Calculated properties

Within DFT (r2SCAN), Al₂CTa₃ (P4₁32, no. 213) (element: Ta) is found to have an average screening contribution to the Ta 4f7/2 shift of 0.18 eV.